Within r²SCAN+rVV10, a Ta(110)/ZrOS(110) junction is found to have a shortest interatomic distance across the interface of 2.14 Å and a dipole potential step across the interface of 0.79 eV.
P-6m2 WN(0001) on P-3m1 BaMg2Bi2(0001) was studied in r²SCAN+rVV10 (remark: this method failed a lab check: work of separation), where its ideal work of separation equals 2.28 J/m2.
Within r²SCAN+rVV10, a Rh(100)/PdS2(001) junction is found to have a shortest interatomic distance across the interface of 2.18 Å and a dipole potential step across the interface of 0.38 eV.
Si0.7Sc0.3O1.85 on top of GaN was studied in r²SCAN with hybrid band edges (remark: a learned potential made the glass; this method failed a lab check: barrier for electrons), where its conduction band offset (Si0.7Sc0.3O1.85 relative to GaN) equals 3.338 eV.
Within r²SCAN+rVV10, an Y2C(0001)/BaAgSb(0001) junction (remark: this method failed a lab check: work of separation) is found to have an ideal work of separation of 0.42 J/m2.
Within r²SCAN+rVV10, a HoTe(100)/GaAs(110) junction is found to have a shortest interatomic distance across the interface of 2.73 Å and a dipole potential step across the interface of -0.98 eV.
RuTe2(110) on AlP(110) was studied in r²SCAN+rVV10 with HSE06 band edges, where its barrier height for holes going from RuTe2 to AlP equals 0.13 eV and its barrier height for electrons going from AlP to RuTe2 equals -1.43 eV.
Within r²SCAN+rVV10, R-3m PtCoO2(0001) on Pnma NdRhO3(011) (remark: this method failed a lab check: work of separation) is found to have an ideal work of separation of 3.69 J/m2.
a SrTl(111)/CrCl3(0001) Schottky contact was studied in r²SCAN+rVV10 with HSE06 band edges (remark: this method failed a lab check: a barrier's change between two metals on one substrate), where its Ec − EF at the interface equals 1.05 eV and its EF − Ev at the interface equals 2.86 eV.
Within r²SCAN+rVV10, R-3c NdAlO3(0001) on P42/mnm MgF2(101) is found to have an ideal work of separation of 1.49 J/m2, a shortest interatomic distance across the interface of 1.89 Å and a dipole potential step across the interface of -0.32 eV.
Within r²SCAN+rVV10 with HSE06 band edges, P21/c La2SiO5(10-1) on Pmn21 Cu2CdSiS4(010) is found to have a barrier height for holes going from La2SiO5 to Cu2CdSiS4 of -1.69 eV and a barrier height for electrons going from Cu2CdSiS4 to La2SiO5 of 2.19 eV.
crystalline NbZrN2 in contact with HfO2, with 7 O/nm² at the interface was studied in r²SCAN with HSE06 band edges (remark: a learned potential made the glass; doubtful), where its EF − Ev at the interface equals 3.194 eV.
Within r²SCAN with HSE06 band edges, ScPd3 on c-BN(001) (remark: this method failed its lab check) is found to have an Ec − EF at the interface of 3.37 eV and an EF − Ev at the interface of 2.42 eV.
Within r²SCAN+rVV10, a MgGeN2(100)/ZrS2(0001) junction is found to have an ideal work of separation of 0.61 J/m2, a shortest interatomic distance across the interface of 1.72 Å and a dipole potential step across the interface of -0.90 eV.
Ti0.6Be0.4O1.6 on top of 1L-WS2 was studied in r²SCAN with hybrid band edges (remark: a learned potential made the glass; this method failed its lab check), where its conduction band offset (Ti0.6Be0.4O1.6 relative to WS2) equals 0.59 eV and its valence band offset (hole barrier) equals 2.372 eV.
Within r²SCAN with HSE06 band edges, InAlP2(110) covered by Zr2Rh (remark: this method failed its lab check) is found to have an Ec − EF at the interface of 0.91 eV and an EF − Ev at the interface of 1.32 eV.
a TiRu(100)/CaSO4(010) junction was studied in r²SCAN+rVV10 (remark: this method failed a lab check: work of separation), where its ideal work of separation equals 0.75 J/m2.
a bilayer with SnS2 on top of SbI3 was studied in HSE06 with r²SCAN's spin-orbit shift, where its theoretical band gap Eg of SbI3 equals 2.416 eV and its theoretical band gap Eg of SnS2 equals 2.457 eV.
P42/nmc HfO2(001), distorted by relaxation, on Fm-3m TaC(100) was studied in r²SCAN+rVV10 (remark: this method missed its lab check), where its film material's bulk k-value (static, out-of-plane) equals 16.9 and its bulk high-frequency dielectric constant of the film material along the film normal equals 4.48.
Within HSE06 + spin-orbit coupling, AlGaN (37.5% Al)/In0.0625Al0.6875Ga0.25N, (0001) orientation, at the in-plane lattice constant of AlN is found to have a barrier height for electrons going from Al0.375Ga0.625N to In0.0625Al0.6875Ga0.25N of 0.157 eV, a theoretical band gap Eg of Al0.375Ga0.625N of 4.133 eV and a theoretical band gap Eg of In0.0625Al0.6875Ga0.25N of 4.302 eV.
Within r²SCAN+rVV10, a ZrGe(010)/TiO2(101) (I4_1/amd) junction is found to have a shortest interatomic distance across the interface of 2.03 Å and a dipole potential step across the interface of -1.54 eV.
Within r²SCAN+rVV10, P63/mmc Mo2GaC(0001) on P-4m2 Si3Ge(112) [diamond structure (110)] (remark: this method failed a lab check: work of separation) is found to have an ideal work of separation of 4.22 J/m2.
an YRh2(110)/ZrSe3(001) junction was studied in r²SCAN+rVV10 (remark: this method failed a lab check: work of separation), where its ideal work of separation equals 2.05 J/m2.
C49-TiSi2(021)/Si(110):B_Si, interface site (1.19×10¹⁴ cm⁻²) was studied in HSE (remark: the contact is strongly strained; the reference site may not be converged; an idealized interface; the same calculation in r2SCAN failed its lab check), where its segregation energy relative to bulk silicon equals -1.05 eV, its segregation energy from bulk C49-TiSi2 equals -0.44 eV and its E_bulk(impurity in C49-TiSi2) − E_bulk(impurity in Si) equals -0.61 eV.